First-principles data

[r2SCAN molecular dynamics] a-HfO2, initially bare, with O swapped for 2 F at 7.5 nm⁻², recoil ejection of HfF from the surface, 15.19 eV recoil of HfF as a whole along the outward surface normal, 1 Hf-O and 5 Hf-F bonds to the surface, Hf 2.21 Å below the highest atom, 1.19 nm² cell, 0 K, single trajectory, departing fragment = kicked atoms plus any ligands still attached, minus any atoms that broke away (remark: may be off, as the trajectory didn't conserve energy well; a learned potential made the glass): normal kinetic energy of the departing fragment at 14.75 fs = 13.52 eV, normal kinetic energy of the departing fragment at 27.58 fs = 10.97 eV, normal kinetic energy of the departing fragment at 46.87 fs = 7.26 eV, normal kinetic energy of the departing fragment at 65.16 fs = 5.50 eV, normal kinetic energy of the departing fragment at 87.57 fs = 3.92 eV, normal kinetic energy of the departing fragment at 116.18 fs = 3.15 eV
[HSE06 on r2SCAN geometries] amorphous Ga-Zn oxide (Ga:Zn = 2:1), Ga atom (bonded to 4 O; 3.31 Å from the defect) at an O vacancy (charge 0; the missing O was bonded to 2 Ga and 1 Zn; nearest metals Ga at 1.4 Å, Ga at 1.6 Å, Zn at 2.4 Å, Ga at 3.1 Å and Ga at 3.3 Å) (remark: such values missed their lab check; a learned potential made the glass): nuclear quadrupole coupling constant C_Q of ⁷¹Ga = -16.6 MHz
[r2SCAN-D4/SMD//B3LYP-D4] Zr–O bond cleavage in Zr(OH)3-OZr(OH)3 (a cluster model of ZrO2) by H3PO4 in aqueous solution, extra explicit waters: 4, etchant: 1 M, path: new group binds to the metal first (remark: this method missed its lab check; the change with temperature is unreliable; a lower path may exist; the metal has fewer neighbors than in many solids, so may react far more easily than its film; the metal may hold too few waters; ωB97M-V's barriers on metals are below measured ones; forms with a further bridge, which can be much lower, were left out): log10 of the Eyring rate constant per bond (s⁻¹) at 80 °C and 1 M etchant = 4.5, log10 of the Eyring rate constant per bond (s⁻¹) at 160 °C and 1 M etchant = 6.0
[r2SCAN+rVV10] orthorhombic Sb2Se3, interstitial tantalum atom (remark: the spin is unsure; a lower state may be missing; the guest may have taken a host atom's site): N_unpaired (q = +2) = 1
[PBEsol] Ti diffusion along the Σ3 (111)[1-10] symmetric tilt grain boundary in fcc Ir (remark: the same calculation in r2SCAN missed its lab check): solute segregation energy from the preferred site in bulk iridium (negative for binding) = -0.13 eV
[RPBE//rev-vdW-DF2] adsorbed AlH2I → adsorbed AlHI + adsorbed H on η2-CuAl(001) with Al/Cu termination, lattice axes labelled so that b < c < a (remark: a lower path, on which other bonds change too, may exist; the barrier may be too low, as DFT didn't follow the whole path): activation energy from the adsorbed reactant = 0.94 eV, transition-state energy relative to the gas-phase reactant = -0.75 eV
[transition-state theory on RPBE with PBEsol's prefactor] a single Al adatom on Ti(0001) under 3% of biaxial compression (remark: not checked against measurements; probably depends on the cell's size; the clean slab's structure differs between functionals; only a scale, as the barrier is under 3 kT): k_hop per path along the easiest direction (T = 25 °C) = 2e+12 s⁻¹, k_hop per path along the easiest direction (T = 100 °C) = 2.3e+12 s⁻¹, k_hop per path along the easiest direction (T = 250 °C) = 2.7e+12 s⁻¹, k_hop per path along the easiest direction (T = 400 °C) = 3e+12 s⁻¹
[PBEsol on HSE06 geometries] cubic Y2O3, hydrogen-hydrogen pair (H_i–H_i), charge -1, spin 1/2, about C3 symmetry, nucleus: Y with 6 O at 2.27 to 2.31 Å, 4.36 Å from the atom with the most spin, mean of 3 alike (remark: this charge is never the stable one): integrated spin magnetization in the atom's Voronoi volume = 0.003 electrons
[r²SCAN] Li interstitial in a-HfAl2O5, in the +1 charge state, mean over the most stable site of each cell (remark: a learned potential made the glass): Bader effective charge of Li, positive for electron loss = 0.90 e, net spin moment = 0.0 Bohr magnetons
[LDA] tetragonal P42/nmc ZrO2 with Sn substituting 6.25% of the cations, epitaxial constraint: polar phase (001), biaxial strain 0%, orientation of lowest energy for this phase, 1 SQS, Zr30Sn2O64 (remark: the same calculation in r2SCAN+rVV10 missed its lab check): relative energy (polar Pca2_1 film = 0) = 19.3 meV per formula unit
[PBE0-D3(BJ)/SMD//B3LYP-D4] hydrolytic cleavage of the silicon–germanium bond of the SiGe model compound Si(GeH3)(SiH3)(OH)-GeH3 by H2O in an aqueous medium, 3 additional explicit water molecules, pure water, direct pathway without an adduct (remark: this method missed its lab check): ΔGRC relative to isolated reactants (T = 25 °C) = 8.5 kJ/mol, Gibbs energy of the first transition state relative to the separated reactants (Si-O forms, Si-Ge breaks and 2 H transfers, 25 °C) = 83.7 kJ/mol, ΔG(INT) relative to isolated reactants (bond cleaved, new group on central atom, T = 25 °C) = 71.3 kJ/mol, free energy of the second transition state (2 hydrogen transfers) with respect to the isolated reactants at 25 °C = 70.4 kJ/mol, G_rel of the product complex (25 °C, reference: infinitely separated reactants) = -45.3 kJ/mol
[PBEsol ΔSCF on r2SCAN+rVV10 geometries] clean Si-Co-Si trilayer-terminated CoSi2(111), I atom (in I3Ti; bonded to Ti, and to Co and Si of the surface) of reacted TiI4 (split into I3Ti (on Co and Si) and I (on Co and Si)), coverage 0.91 × 10¹⁴ cm⁻² (remark: its lab check passed, but had no case like this; other products may be lower): BE(I 3d5/2) relative to the Fermi edge with single-line experimental calibration = 619.66 eV
[PBEsol on HSE06 geometries] Al2O3 on Ge(001), Ge dangling bond (backed by three Ge) with added F (charge 0; 0.4 Å into the amorphous Al2O3 from the interface; nearest its centre are F at 0.9 Å, Ge at 0.9 Å and O at 2.1 Å) in a stack (remark: atoms' shifts narrowly missed their lab check; one small model of the interface; the defect has rebonded away from its first site): initial-state contribution to the defect-induced Ge 2p binding-energy shift of an atom 0.9 Å from the defect's center = 0.40 eV, initial-state contribution to the defect-induced O 1s binding-energy shift of an atom 2.1 Å from the defect's center = 0.81 eV, initial-state contribution to the defect-induced Ge 2p binding-energy shift of an atom 2.6 Å from the defect's center = -0.53 eV, initial-state contribution to the defect-induced Ge 2p binding-energy shift of an atom 2.9 Å from the defect's center = -0.03 eV, initial-state contribution to the defect-induced O 1s binding-energy shift of an atom 3.1 Å from the defect's center = -0.16 eV, initial-state contribution to the defect-induced Al 2p binding-energy shift of an atom 3.2 Å from the defect's center = 0.24 eV
[HSE06 ΔSCF on r2SCAN geometries] wurtzite GaN (P63mc), Cd on Ga's site next to a vacancy of N, charge +2, atom: Cd with 3 N at 2.14 Å, part of the defect (remark: such values missed their lab check, which had only other elements): ΔEB(Cd 3d) relative to Cd_Ga (q = -1) = 2.16 eV
[PBE0-D3(BJ)/SMD//B3LYP-D4] cleavage of the Ge–Ge bond in the Ge cluster model GeH2(GeH3)-GeH3 by aqueous HF2⁻, direct mechanism with no adduct intermediate, 4 additional explicit waters, etchant concentration 1 mol/L (remark: this method missed its lab check; rough, as its top isn't a saddle; ωB97M-V's barriers for Ge and SiGe are far above those from measured etch rates): Gibbs free energy barrier at 25 °C (largest rise from the reactants or any preceding minimum) = 147.7 kJ/mol, log10 of the Eyring rate constant per bond (s⁻¹) at 25 °C and 1 M etchant = -13.1
[PW6B95-D3(BJ)//ωB97X-D3(BJ)] the reactant complex of the gas-phase insertion Ni(tmeda)Cl2 + SiCl2 → Ni(SiCl3)(tmeda)Cl, triplet; tmeda: tetramethylethylenediamine (remark: not checked against measurements): enthalpy change from the free reactants at 298 K = -99.5 kJ/mol
[r²SCAN] zinc-blende GaP (F-43m), P on Ga's site, net spin 1 μB at charge +1 and 0 μB at charge 0 (remark: such values missed their lab check): E(q = 0, Req of q = +1) − E(q = 0, Req of q = 0) = 0.26 eV
[PBEsol + Kubo-Greenwood] AlCo (No. 221), C atoms dispersed at random in the lattice interstices, 6.1 defects per 100 lattice sites, initialized ferromagnetically, no phonons, orientationally averaged (remark: not checked against measurements; functionals differ widely on it; not fully relaxed): residual resistivity ρ_↑ of the spin channel parallel to the initial magnetic moments = 190 μΩ·cm, residual electrical resistivity of the down-spin subband alone (initial moments taken as spin up) = 240 μΩ·cm
[rev-vdW-DF2] reaction Ni(EtCp)2* → Ni(cyclo[C(CHCH3)CHCHCHCH])(EtCp)* + H* on Al-terminated Ni2Al3(10-11) (remark: this method puts whole depositions too far uphill): energy change of the surface reaction, each species adsorbed on its own = -2.58 eV
[r²SCAN] SiO2 (No. 92), α-cristobalite type, shear plane (001), shear direction [010], other stresses relaxed to zero (remark: not checked against measurements; the functionals may not fail in the same way; the crystal gives way abruptly): critical engineering shear strain at the stress peak = 6.6 %
[r2SCAN+rVV10] bare, unpassivated (0001) surface of the α polymorph of Al2O3, surface Al atom (bonded to 3 O, and to C of the adsorbate; 0.3 Å above the adsorbate-free surface's top heavy atom) beside intact adsorbed BMe3, coverage 0.73 × 10¹⁴ cm⁻²: Al-O bond length (min) = 1.70 Å, length of the longest aluminum–oxygen bond = 1.77 Å, length of the Al-C bond to the adsorbed species = 2.13 Å
[r2SCAN on HSE06 geometries] zinc-blende SiGe, rhenium at the silicon position, an ordered alloy, charge 0, spin 1/2, about D2d symmetry: summed spin population Σρ(Ge) = -0.03 electrons, summed spin population Σρ(Re) = 0.88 electrons, summed spin population Σρ(Si) = 0.14 electrons
[HSE06] germanium monovacancy near the interface of SiO2 with the (001) face of germanium, Ge region, 2.0 Å from interface no. 1, 4 Ge in the site's first coordination shell, εF at the Ge valence band top, atoms exchanged with elemental Ge (remark: one site in one model; not converged with the cell's size; not checked against measurements): formation energy (q = 0) = 2.62 eV, formation energy (q = -1) = 2.76 eV, formation energy (q = -2) = 2.86 eV, formation energy (q = -3) = 3.90 eV, formation energy (q = -4) = 5.06 eV
[r2SCAN on PBEsol geometries] AlIr (No. 221), Cl randomly substituted for Ir, 6.1 defects per 100 lattice sites, i.e. 12% of the Ir sublattice (remark: many defects may have changed form on relaxing; not fully relaxed): g(EF), electronic density of states per atom at the Fermi level = 0.18 states/(eV atom)
[r²SCAN] amorphous In-Ga oxide (In:Ga = 3:1), In atom (neighbours O at 2.06, 2.08, 2.09, 2.16 and 2.19 Å; nearest metal In at 3.13 Å; 2.45 Å from the defect) at an O vacancy (charge +2; the missing O was bonded to 3 In; nearest metals In at 2.4 Å, In at 2.6 Å, In at 2.8 Å, In at 2.8 Å and Ga at 2.9 Å) (remark: not checked against measurements; a learned potential made the glass; without the cell's charged background, about 0.2 eV higher per unit of positive charge; with the core hole its sign may differ): initial-state In 1s core-level shift (CLS) from the mean In binding energy in the defect-free film = 0.19 eV, initial-state In 1s core-level binding energy shift relative to the same atom in the defect-free structure = 0.52 eV
[r2SCAN on r2SCAN+rVV10 geometries] Si(100)-(2×1), with one Cl on each dimer atom, surface Si atom (bonded to 3 Si, and to C of the adsorbate; 1.9 Å below the adsorbate-free surface's top heavy atom) beside reacted Hf(MeCp)2Me(OMe) (split into C13H17ClHfO (with Cl from the slab, with no bond to the surface) and CH3 (on Si)), coverage 0.42 per nm² (remark: other products may be lower): Bader charge on Si in the ground state = 0.91 e, final-state Bader charge of Si, including the core-hole charge = -0.64 e
[r2SCAN+rVV10 on r2SCAN geometries] an extra Ni atom in amorphous ZrO2, charge +2, Fermi level at mid-gap, mean over cells' lowest sites (remark: not checked against measurements; a learned potential made the glass): solution energy with bulk nickel as the reference state = -0.30 eV, E_sol (ref. free Ni atom) = -5.15 eV
[HSE06 on r2SCAN geometries] amorphous Ga2O3, O atom (bonded to 3 Ga; 3.11 Å from the defect) at an O vacancy holding one H (charge +1; as H on metal; the missing O was bonded to 3 Ga; nearest metals Ga at 1.9 Å, Ga at 2.2 Å, Ga at 2.6 Å, Ga at 2.7 Å and Ga at 2.9 Å) (remark: such values missed their lab check; a learned potential made the glass): ¹⁷O NMR quadrupolar coupling parameter C_Q = 5.39 MHz
[r²SCAN] non-crystalline In–Ga–Zn oxide with [In]:[Ga]:[Zn] = 2:1:1, H atom (neighbours Ga at 1.63 Å (which has 3 O), In at 2.14 Å (5 O); nearest O at 2.59 and 2.60 Å) at an O vacancy holding one H (charge +1; as H on metal; the missing O was bonded to 1 In and 2 Ga; nearest metals Ga at 1.7 Å, Ga at 2.2 Å, In at 2.3 Å, In at 3.0 Å and Zn at 3.4 Å) (remark: such values missed their lab check, which had only other elements; a learned potential made the glass): ²H quadrupole coupling C_Q (eQV_zz/h) = 0.073 MHz, asymmetry parameter η of the electric field gradient tensor = 0.17
[LAK ΔSCF on r2SCAN geometries] amorphous In-Zn-O with In:Zn = 1:3, Zn atom (neighbours O at 1.95, 1.97 and 1.97 Å; H at 1.70 Å; nearest metal Zn at 2.66 Å; 1.7 Å from the defect) at an O vacancy with one H 2.4 Å away (charge -1; as H on metal; the missing O was bonded to 1 In and 3 Zn; the metals nearest to the vacant site are In at 1.7 Å, Zn at 1.8 Å, Zn at 2.0 Å, Zn at 2.3 Å and In at 3.3 Å) (remark: not checked against measurements; a learned potential made the glass; it may ionize in a larger cell; metals trap two of the electrons, and in HSE06 such forms are almost never as stable as charge +1; without the cell's charged background, about 0.2 eV higher per unit of positive charge): Zn 2p chemical shift in binding energy, referenced to the average of all Zn sites in the defect-free film = -0.40 eV
[harmonic transition-state theory on r2SCAN+rVV10//rev-vdW-DF2] reaction CHOH* → COH* + H* on Al-terminated D023-ZrAl3(110) (remark: the same calculation in rev-vdW-DF2 missed its lab check on barriers): log10 of the forward rate constant in s⁻¹ at 200 °C = 1.8, log10 of the forward rate constant in s⁻¹ at 300 °C = 3.7, log10 of the forward rate constant in s⁻¹ at 400 °C = 5.0, log10 of the reverse reaction rate per site in s⁻¹ at unit coverages and 300 °C = 7.4
[RPBE] S at the coincidence interface of Ru(0001) with N-terminated TiN(111), one solute atom per 1.01 nm², matched at 16:13 surface cells, rotated by 13.9°, TiN strained by 0.3% and 0.3% (remark: the same calculation in r2SCAN missed its lab check; an idealized interface, with no sites tried inside the TiN): Δ(2γ_int) per solute atom in the Rice-Wang model, solute on the Ru fracture surface (negative = embrittling) = -2.67 eV